1. Rb6Zr3S2F16 (P1), middle one of the dopant pairs: r2SCANh (remark: doubtful: it includes the strain energy of another functional's geometry) defect–defect interaction energy (negative if attractive) -2.884 eV
2. Zn2Si33C35 (P1), middle one of the dopant pairs: r2SCAN+rVV10 (remark: doubtful: it includes the strain energy of another functional's geometry) defect–defect interaction energy (negative if attractive) -0.171 eV
3. Be2Cd5GaSe8 (I222), far pair: DFT-r2SCAN (remark: doubtful: the cell, or its vacuum, may be too small for this result) defect–defect interaction energy (negative if attractive) -0.406 eV
4. Ca4LaY3Te7S (C2/m), middle one of the dopant pairs: mBEEF (remark: doubtful: it includes the strain energy of another functional's geometry) defect–defect interaction energy (negative if attractive) 0.192 eV
5. Hf2Nb16C15 (hafnium niobium carbide) (C2/m), middle one of the dopant pairs: PET-OMAD-S (machine-learned potential) defect–defect interaction energy (negative if attractive) 0.041 eV
6. Ag25Ge2 (silver germanide) (I4/mmm), middle one of the dopant pairs: DFT-HSE06 (remark: doubtful: it includes the strain energy of another functional's geometry) defect–defect interaction energy (negative if attractive) 0.184 eV
7. Zr6PS9Te2, 2D sheet, two solute atoms far from each other: DFT-PBEsol (remark: doubtful: the reference from which the result counts may be unsound) defect–defect interaction energy (negative if attractive) -0.312 eV
8. B24AuSi7 (Cm), close pair: DFT-PBEsol defect–defect interaction energy (negative if attractive) -0.076 eV